[RPBE on r²SCAN+rVV10 geometries] a shorted capacitor of polar (Pca21) Hf0.5Zr0.5O2 (111) between V(111) electrodes, 6 cation planes thick, ordered alloy, bcc V strained to fit the film, abrupt single-domain model, polarization counted from cubic fluorite (remark: the same calculation in HSE06 missed its lab check; an electrode reconstructed): electron SBH at the interface on the tail side of the polarization vector = 0.85 eV, electron injection barrier at the electrode to which the polarization points = 1.03 eV, hole Schottky barrier height with polarization pointing away from the interface = 3.27 eV, Φp (P pointing toward the interface) = 3.09 eV
[HSE06 band edges on the r²SCAN+rVV10 line-up] metal-ferroelectric-metal stack of (001)-oriented P4mm KNbO3 and Pt(001) electrodes at zero bias, 17 cation planes thick, ending in KO, fcc Pt strained to fit the film, abrupt single-domain model (remark: this method missed its lab check): electron SBH at the interface on the tail side of the polarization vector = 1.50 eV, electron injection barrier at the electrode to which the polarization points = 0.63 eV, hole Schottky barrier height with polarization pointing away from the interface = 1.40 eV, Φp (P pointing toward the interface) = 2.27 eV
[HSE06 band edges on the r²SCAN+rVV10 line-up] metal-ferroelectric-metal stack of (001)-oriented P4mm PbZr0.5Ti0.5O3 and Pt(001) electrodes at zero bias, 17 cation planes thick, ending in PbO, ordered alloy, fcc Pt strained to fit the film, abrupt single-domain model (remark: this method missed its lab check): electron SBH at the interface on the tail side of the polarization vector = 2.21 eV, electron injection barrier at the electrode to which the polarization points = 1.74 eV, hole Schottky barrier height with polarization pointing away from the interface = 1.33 eV, Φp (P pointing toward the interface) = 1.79 eV
[PBEsol on r²SCAN+rVV10 geometries] short-circuited capacitor of tetragonal P4mm BaTiO3(001) with Ru-terminated RuAl(001) electrodes, 16 cation planes thick, ending in TiO2 below and BaO above, CsCl-type RuAl strained to fit the film, abrupt single-domain model, polarized toward the top interface (remark: the same calculation in HSE06 missed its lab check; the electrode is strained by up to 5.9%; carriers spilled into the film in r2SCAN+rVV10, so barriers and fields reflect a pinned band edge, not the interface): electron SBH at the interface on the tail side of the polarization vector = 0.44 eV, electron injection barrier at the electrode to which the polarization points = -0.17 eV, hole Schottky barrier height with polarization pointing away from the interface = 1.36 eV, Φp (P pointing toward the interface) = 1.97 eV
[PBEsol with a finer k-mesh on r²SCAN+rVV10 geometries] a shorted capacitor of tetragonal (P4mm) KNbO3 (001) between SrO-ended SrRuO3(001) electrodes, 17 cation planes thick, ending in NbO2, cubic perovskite SrRuO3 strained to fit the film, abrupt single-domain model (remark: the same calculation in HSE06 missed its lab check; carriers spilled into the film in r2SCAN+rVV10, so barriers and fields reflect a pinned band edge, not the interface): electron SBH at the interface on the tail side of the polarization vector = 0.12 eV, electron injection barrier at the electrode to which the polarization points = -0.41 eV, hole Schottky barrier height with polarization pointing away from the interface = 1.43 eV, Φp (P pointing toward the interface) = 1.95 eV
[PBEsol with a finer k-mesh on r²SCAN+rVV10 geometries] a shorted capacitor of polar (Pca21) Hf0.5Zr0.5O2 (001) between Mo(110) electrodes, 8 cation planes thick, ordered alloy, at -1% biaxial strain, bcc Mo strained to fit the film, abrupt single-domain model, polarization counted from cubic fluorite (remark: the same calculation in HSE06 missed its lab check): electron SBH at the interface on the tail side of the polarization vector = 1.64 eV, electron injection barrier at the electrode to which the polarization points = 1.66 eV, hole Schottky barrier height with polarization pointing away from the interface = 2.42 eV, Φp (P pointing toward the interface) = 2.39 eV
[LDA on r²SCAN+rVV10 geometries] short-circuited Ru(0001)/Hf0.5Zr0.5O2(111)/Ru(0001) capacitor with a polar Pca2_1 film, 6 cation planes thick, ordered alloy, hcp Ru strained to fit the film, abrupt single-domain model, polarization counted from cubic fluorite, with 1/2 O removed for each outermost cation at its top interface, polarized toward the top interface (remark: the same calculation in HSE06 missed its lab check): electron SBH at the interface on the tail side of the polarization vector = 1.44 eV, electron injection barrier at the electrode to which the polarization points = 1.29 eV, hole Schottky barrier height with polarization pointing away from the interface = 2.53 eV, Φp (P pointing toward the interface) = 2.68 eV
[HSE06 band edges on the r²SCAN+rVV10 line-up] ferroelectric Pca2_1 Hf0.5Zr0.5O2(001) film sandwiched between Ti-terminated TiN(111) electrodes under short-circuit conditions, 8 cation planes thick, ordered alloy, rock-salt TiN strained to fit the film, abrupt single-domain model, polarization counted from cubic fluorite, with 1/6 O removed for each outermost cation at its top interface, polarized toward the top interface (remark: this method missed its lab check; a band edge is near the Fermi level in r2SCAN+rVV10, so carriers may spill into the film): electron SBH at the interface on the tail side of the polarization vector = 1.27 eV, electron injection barrier at the electrode to which the polarization points = 0.71 eV, hole Schottky barrier height with polarization pointing away from the interface = 4.48 eV, Φp (P pointing toward the interface) = 5.04 eV
[RPBE on r²SCAN+rVV10 geometries] a shorted capacitor of polar (Pca21) Hf0.5Zr0.5O2 (001) between W(110) electrodes, 8 cation planes thick, ordered alloy, bcc W strained to fit the film, abrupt single-domain model, polarization counted from cubic fluorite, with Nb in place of all the outermost cations and 1/2 O added for each outermost cation at its top interface, polarized away from the top interface (remark: the same calculation in HSE06 missed its lab check): electron SBH at the interface on the tail side of the polarization vector = 1.54 eV, electron injection barrier at the electrode to which the polarization points = 1.71 eV, hole Schottky barrier height with polarization pointing away from the interface = 2.63 eV, Φp (P pointing toward the interface) = 2.46 eV
[HSE06 band edges on the r²SCAN+rVV10 line-up] a shorted capacitor of polar (Pca21) Hf0.5Zr0.5O2 (111) between Ir(111) electrodes, 8 cation planes thick, ordered alloy, fcc Ir strained to fit the film, abrupt single-domain model, polarization counted from cubic fluorite (remark: this method missed its lab check): electron SBH at the interface on the tail side of the polarization vector = 2.58 eV, electron injection barrier at the electrode to which the polarization points = 2.72 eV, hole Schottky barrier height with polarization pointing away from the interface = 3.16 eV, Φp (P pointing toward the interface) = 3.02 eV
[PBEsol in Quantum ESPRESSO on r²SCAN+rVV10 geometries] a shorted capacitor of wurtzite Al0.67Sc0.33N (0001) between Al(111) electrodes, 8 cation planes thick, ordered alloy with zigzag chains of the rarer cation, fcc Al strained to fit the film, abrupt single-domain model (remark: the same calculation in HSE06 missed its lab check; an electrode reconstructed): electron SBH at the interface on the tail side of the polarization vector = 0.75 eV, electron injection barrier at the electrode to which the polarization points = 0.88 eV, hole Schottky barrier height with polarization pointing away from the interface = 2.12 eV, Φp (P pointing toward the interface) = 1.99 eV
[PBEsol on r²SCAN+rVV10 geometries] short-circuited Zr(0001)/ZrO2(001)/Zr(0001) capacitor with a polar Pca2_1 film, abrupt-interface single-domain slab with 8 cation planes, film lattice imposed in plane on hcp Zr, zero of polarization at cubic fluorite (remark: the same calculation in HSE06 missed its lab check; the electrode is strained by up to 6.2%; an electrode reconstructed): electron SBH at the interface on the tail side of the polarization vector = 0.43 eV, electron injection barrier at the electrode to which the polarization points = 0.63 eV, hole Schottky barrier height with polarization pointing away from the interface = 3.38 eV, Φp (P pointing toward the interface) = 3.18 eV
[PBEsol on r²SCAN+rVV10 geometries] short-circuited SrRuO3/PbTiO3/SrRuO3 (001) capacitor with a tetragonal P4mm film and SrO-terminated electrodes, 17 cation planes thick, ending in TiO2, cubic perovskite SrRuO3 strained to fit the film, abrupt single-domain model, with Hf in place of all the outermost cations at its top interface, polarized away from the top interface (remark: the same calculation in HSE06 missed its lab check; sensitive to spin; carriers spilled into the film in r2SCAN+rVV10, so barriers and fields reflect a pinned band edge, not the interface): electron SBH at the interface on the tail side of the polarization vector = 0.76 eV, electron injection barrier at the electrode to which the polarization points = -0.34 eV, hole Schottky barrier height with polarization pointing away from the interface = 0.86 eV, Φp (P pointing toward the interface) = 1.97 eV
[PBEsol with a finer k-mesh on r²SCAN+rVV10 geometries] short-circuited SrIrO3/BaTiO3/SrIrO3 (001) capacitor with a tetragonal P4mm film and SrO-terminated electrodes, TiO2-terminated film of 17 cation planes, cubic perovskite SrIrO3 electrodes coherently strained to the film, sharp interfaces, monodomain (remark: the same calculation in HSE06 missed its lab check; a band edge may be pinned at the Fermi level): electron SBH at the interface on the tail side of the polarization vector = 0.77 eV, electron injection barrier at the electrode to which the polarization points = 0.20 eV, hole Schottky barrier height with polarization pointing away from the interface = 1.04 eV, Φp (P pointing toward the interface) = 1.61 eV
[TASK on r²SCAN+rVV10 geometries] wurtzite Al0.67Sc0.33N(0001) film sandwiched between C-terminated TaC(111) electrodes under short-circuit conditions, 8 cation planes in the film, cation-ordered with zigzag chains of the minority species, lattice mismatch taken up by straining the rock-salt TaC, sharp-interface monodomain model (remark: the same calculation in HSE06 missed its lab check): electron SBH at the interface on the tail side of the polarization vector = 2.25 eV, electron injection barrier at the electrode to which the polarization points = 2.72 eV, hole Schottky barrier height with polarization pointing away from the interface = 1.77 eV, Φp (P pointing toward the interface) = 1.30 eV
[PBEsol in Quantum ESPRESSO on r²SCAN+rVV10 geometries] a shorted capacitor of wurtzite AlN (0001) between B-ended TiB2(0001) electrodes, 8 cation planes thick, AlB2-type TiB2 strained to fit the film, abrupt single-domain model (remark: the same calculation in HSE06 missed its lab check): electron SBH at the interface on the tail side of the polarization vector = 1.61 eV, electron injection barrier at the electrode to which the polarization points = 2.80 eV, hole Schottky barrier height with polarization pointing away from the interface = 2.62 eV, Φp (P pointing toward the interface) = 1.43 eV
[spin-polarized r²SCAN+rVV10 on geometries relaxed without spin] wurtzite AlN(0001) film sandwiched between N-terminated VN(111) electrodes under short-circuit conditions, single-domain film of 8 cation layers, sharp interfaces, rocksalt VN electrodes strained to the film lattice (remark: the same calculation in HSE06 missed its lab check; the electrode is strained by up to 5.6%; an electrode reconstructed): electron SBH at the interface on the tail side of the polarization vector = 3.58 eV, electron injection barrier at the electrode to which the polarization points = 4.10 eV, hole Schottky barrier height with polarization pointing away from the interface = 1.37 eV, Φp (P pointing toward the interface) = 0.85 eV
[PBEsol with a finer k-mesh on r²SCAN+rVV10 geometries] a shorted capacitor of wurtzite Ga0.67Sc0.33N (0001) between N-ended TiN(111) electrodes, 8 cation planes thick, ordered alloy with zigzag chains of the rarer cation, rock-salt TiN strained to fit the film, abrupt single-domain model (remark: the same calculation in HSE06 missed its lab check): electron SBH at the interface on the tail side of the polarization vector = 2.49 eV, electron injection barrier at the electrode to which the polarization points = 1.93 eV, hole Schottky barrier height with polarization pointing away from the interface = 0.51 eV, Φp (P pointing toward the interface) = 1.08 eV
[PBEsol on r²SCAN+rVV10 geometries] (0001)-oriented wurtzite Al0.67Sc0.33N between shorted (110)-oriented molybdenum electrodes, t = 6 cation layers, ordered zigzag chains of minority cations, bcc Mo strained to film, monodomain, abrupt interfaces (remark: the same calculation in HSE06 missed its lab check; the film is so thin that its interfaces distort its middle): electron SBH at the interface on the tail side of the polarization vector = 0.68 eV, electron injection barrier at the electrode to which the polarization points = 1.15 eV, hole Schottky barrier height with polarization pointing away from the interface = 2.10 eV, Φp (P pointing toward the interface) = 1.63 eV
[TASK on r²SCAN+rVV10 geometries] (0001)-oriented wurtzite AlN between shorted (110)-oriented tungsten electrodes, thickness 10 cation planes, bcc-W strained in plane to the ferroelectric, atomically sharp interfaces, monodomain (remark: the same calculation in HSE06 missed its lab check): electron SBH at the interface on the tail side of the polarization vector = 2.85 eV, electron injection barrier at the electrode to which the polarization points = 3.77 eV, hole Schottky barrier height with polarization pointing away from the interface = 3.18 eV, Φp (P pointing toward the interface) = 2.26 eV
[r²SCAN+rVV10] a shorted capacitor of polar (Pca21) Hf0.5Zr0.5O2 (001) between NbN(110) electrodes, 8 cation planes thick, ordered alloy, rock-salt NbN strained to fit the film, abrupt single-domain model, polarization counted from cubic fluorite (remark: the same calculation in HSE06 missed its lab check): electron SBH at the interface on the tail side of the polarization vector = 1.77 eV, electron injection barrier at the electrode to which the polarization points = 0.43 eV, hole Schottky barrier height with polarization pointing away from the interface = 2.82 eV, Φp (P pointing toward the interface) = 4.17 eV
[spin-polarized r²SCAN+rVV10 on geometries relaxed without spin] wurtzite Al0.67Sc0.33N(0001) film sandwiched between Al-terminated RhAl(001) electrodes under short-circuit conditions, 8 cation layers, cation-ordered alloy with the minority species in zigzag chains, CsCl-structured RhAl strained into lattice match with the film, sharp-interface monodomain model (remark: the same calculation in HSE06 missed its lab check; the electrode is strained by up to 5.3%): electron SBH at the interface on the tail side of the polarization vector = 0.46 eV, electron injection barrier at the electrode to which the polarization points = 1.54 eV, hole Schottky barrier height with polarization pointing away from the interface = 2.98 eV, Φp (P pointing toward the interface) = 1.90 eV
[PBEsol with a finer k-mesh on r²SCAN+rVV10 geometries] short-circuited capacitor of tetragonal P4mm PbTiO3(001) with Ni-terminated NiAl(001) electrodes, monodomain ferroelectric of 17 cation planes with TiO2 terminations, CsCl-type NiAl epitaxially strained to it, atomically sharp interfaces (remark: the same calculation in HSE06 missed its lab check; carriers spilled into the film in r2SCAN+rVV10, so barriers and fields reflect a pinned band edge, not the interface): electron SBH at the interface on the tail side of the polarization vector = 0.61 eV, electron injection barrier at the electrode to which the polarization points = -0.37 eV, hole Schottky barrier height with polarization pointing away from the interface = 1.03 eV, Φp (P pointing toward the interface) = 2.01 eV
[PBEsol with a finer k-mesh on r²SCAN+rVV10 geometries] wurtzite GaN(0001) film sandwiched between N-terminated ZrN(111) electrodes under short-circuit conditions, single-domain film of 8 cation layers, sharp interfaces, rocksalt ZrN electrodes strained to the film lattice (remark: the same calculation in HSE06 missed its lab check; carriers spilled into the film in r2SCAN+rVV10, so barriers and fields reflect a pinned band edge, not the interface; in GaN, electron barriers came out too high and hole barriers too low): electron SBH at the interface on the tail side of the polarization vector = -0.55 eV, electron injection barrier at the electrode to which the polarization points = 0.55 eV, hole Schottky barrier height with polarization pointing away from the interface = 2.45 eV, Φp (P pointing toward the interface) = 1.36 eV